Calculated properties

Compound; Space group; Case; Method; Remark; Result
bare w-ZnO(10-10); -; "Zr atom (in C9H17N2Zr; bonded to 2 N and 5 C, and to 2 O of the surface) of the adsorbed product of the step ZrCp(NMe2)3 → Zr(C5H5)(NMe2)2* + NMe2*, θ = 0.75 nm⁻²"; r2SCAN ΔSCF on r2SCAN+rVV10 geometries; "not checked against measurements; the product may have lower forms; less sure for a transition metal in a compound"; "Zr 3d5/2 core-level binding-energy shift relative to Zr bonded to 3 N and 5 C in gaseous ZrCp(NMe2)3 1.53 eV; initial-state part of the Zr 3d5/2 shift (relative to Zr bonded to 3 N and 5 C in gaseous ZrCp(NMe2)3) 2.57 eV; final-state (screening) part of the Zr 3d5/2 shift (relative to Zr bonded to 3 N and 5 C in gaseous ZrCp(NMe2)3) -1.04 eV"
pristine Ru(0001); -; band of the torsion of CH3 bonded to two Ru (one mode per cell) at the reacting site after the step AlMe3 → AlMe2* + Me*, supercell cross-section 1.0 nm²; rev-vdW-DF2; "not checked against measurements; the product may have lower forms"; IIR per cell (E ⊥ surface) 0.0 km/mol
interstitial H near the interface of Hf0.5Zr0.5O2/SiO2 on Si(001); -; 3.1 Å into the amorphous Hf0.5Zr0.5O2 from interface 2, the first interface of SiO2 with Hf0.5Zr0.5O2, bonded to 1 O at charge +1, bonded to 2 Hf + 1 Zr at charge -1, Fermi level at the VBM of Si, against H2 molecules; hybrid DFT (HSE06); "one site in one model; the H stays a proton, with its electrons on the stack's own atoms; not checked against measurements"; E_f (q = 0) 0.74 eV
clean β-Ga2O3(010) surface; -; "C atom (bonded to 3 H and Si; C-Si 1.85 Å) of intact adsorbed SiMe2(NMe2)2, θ = 0.73 nm⁻²"; PBEsol ΔSCF on r2SCAN+rVV10 geometries; "its lab check passed, but had no case like this; the surface is metastable, as it has a lower form; at best metastable, as a reacted form is lower"; C 1s core ionization energy (relative to the vacuum level of the surface with no adsorbate, calibrated using one experimental peak) 290.50 eV
zirconium-doped wurtzite Al0.75Sc0.25N (6.25% of the cation sites) with 2.08% compensating cation vacancies; -; (0001) film, +2% biaxial strain, Al32Sc12Zr3N48 SQS cell, homogeneous polarization switching via the h-BN-like structure; HSE06 on r2SCAN+rVV10 geometries; -; calculated VBM–CBM gap (at the transition state) 2.71 eV
orthorhombic IrSi (iridium monosilicide); Pnma; tungsten-on-iridium substitution, element-rich limits at μi = μi(pure element) or where a vacancy formation energy reaches zero, other compounds neglected; RPBE on r2SCAN geometries; not checked against measurements; "W impurity formation energy in the Ir-rich limit, referenced to bulk W 1.66 eV; W impurity formation energy in the Si-rich limit, referenced to bulk W 0.33 eV"
the aqueous conversion of [Mn(C2H5O7P2)(H2O)4]⁻ (octahedral, sextet, ligand bound by 2 phosphoryl O, protonated at alcohol O and phosphoryl O) to [Mn(C2H5O7P2)(H2O)2]⁻ (square pyramidal, sextet, ligand bound by 3 phosphoryl O, protonated at alcohol O and phosphoryl O); -; "balanced by liquid water; ligand, in any protonation state: 1-hydroxyethane-1,1-diphosphonate"; ωB97M-V/SMD//B3LYP-D4 with no outer waters; not checked against measurements; Gibbs energy change under standard-state conditions at 25 °C 14.1 kJ mol⁻¹
cleavage of Hf-O in Hf(OH)3-OTi(OH)3 (cluster model for doped/mixed HfO2) by H3PO4, in water; -; 3 additional explicit water molecules, 1 M etchant, alternative to the lowest pathway found, incoming group binds to the metal first; ωB97M-V/C-PCM//B3LYP-D4; "this method missed its lab check; the metal has fewer neighbors than in many solids, so may react far more easily than its film; the metal may hold too few waters; ωB97M-V's barriers on metals are below measured ones; forms with a further bridge, which can be much lower, were left out"; maximum Gibbs energy rise from the reactants or any minimum to a later transition state at 25 °C 85.1 kJ mol⁻¹
reaction Mo(CH2CHCH2)Cp(CO)2* → Mo(cyclo[CCHCHCHCH])(CH2CHCH2)(CO)2* + H* on Mo(321) precovered with 10.8 H per nm²; -; cell cross-section 1.67 nm^2; harmonic transition-state theory on optB88-vdW//rev-vdW-DF2; "the same calculation in rev-vdW-DF2 missed its lab check on clean surfaces' barriers; an adsorbate's ring lies on the surface, and has nearly left its metal; the barrier may be too high, as the path starts above the reactants' lowest state; the barrier may be too low, as DFT didn't follow the whole path; may be too fast, as any rise to the separated fragments isn't counted"; "lg(k_fwd/s⁻¹) at 200 °C 7.2; lg(k_fwd/s⁻¹) at 300 °C 8.5; lg(k_fwd/s⁻¹) at 400 °C 9.4"
a shorted capacitor of polar (Pca21) Hf0.5Zr0.5O2 (111) between Ru(0001) electrodes; -; 6 cation planes thick, ordered alloy, hcp Ru strained to fit the film, abrupt single-domain model, polarization counted from cubic fluorite, with Mg in place of all the outermost cations and 1 O removed for each outermost cation at its top interface, polarized toward the top interface; RPBE on r2SCAN+rVV10 geometries; not checked against measurements; through-thickness electric field in the film (positive along P, negative against it) 3.9 MV/cm
O interstitial near the amorphous HfO2/monolayer WSe2 interface; -; 0.2 Å into the monolayer WSe2 from interface 1, bonded to 1 Hf + 1 Se at charge 0, bonded to 3 Hf at charge -2; r2SCAN+rVV10; "one site in one model; a metastable level in HSE06; the same calculation in HSE06 missed its lab check"; trap energy above the valence band of 1L WSe2, 0/-1 transition 0.83 eV
gas-phase ligand-exchange reaction GaF3 + SiCl(CH3)3 → GaClF2 + SiF(CH3)3; -; -; ωB97X-D3(BJ); -; "length of the reacting Ga–F bond in the first reactant 1.73 Å; BO_Mayer(Ga–F) of the reacting bond in reactant 1 1.06; atomic charge of Ga in the first reactant from Hirshfeld population analysis 0.83 e; r(Si-Cl) for the reacting bond of reactant 2 2.08 Å; MBO(Si–Cl) for the reacting bond in the second reactant 1.09; Si Hirshfeld charge (reactant 2) 0.39 e"
amorphous indium-zinc oxide (1:3 In:Zn); -; "In atom (neighbours O at 2.07, 2.10, 2.17 and 2.21 Å; H at 1.82 Å; nearest metal Zn at 3.13 Å; 1.82 Å from the defect) at an O vacancy holding two H (charge 0; as two H on metals; the missing O was bonded to 1 In and 3 Zn; nearest metals In at 2.0 Å, Zn at 2.1 Å, Zn at 2.1 Å, Zn at 2.3 Å and In at 3.3 Å)"; HSE06 ΔSCF on r2SCAN geometries; "not checked against measurements; a learned potential made the glass"; In 3d chemical shift in binding energy, referenced to the average of all In sites in the defect-free film -0.09 eV
an O vacancy with added F near the interface of amorphous ZrO2 on amorphous Al2O3; -; 0.6 Å into the amorphous ZrO2 from interface 1; hybrid DFT (HSE06); "one site in one model; not checked against measurements"; "binding energy of F relative to a free F atom (positive if bound), charge state +1 before and after binding 6.19 eV; Eb(F) at EF = EC of a-ZrO2 (vs. free F atom, Eb > 0 means bound) 5.14 eV"
Ga3AlP4; P-43m; H on P's site, an ordered alloy, with the pure elements as reservoirs; r2SCAN with HSE06 band edges; not checked against measurements; "formation energy for EF in the middle of the band gap 3.58 eV; lowest-formation-energy charge state at midgap 0.00 e"
SiF4* ⟶ SiF3* + F* on the Si-terminated ZrSi2(021) surface (c < a < b); -; -; r2SCAN+rVV10//rev-vdW-DF2; "the same calculation in rev-vdW-DF2 missed its lab check; DFT didn't follow the whole path"; "Ea from the adsorbed reactant 0.27 eV; transition-state energy referenced to the vapour-phase reactant 0.02 eV"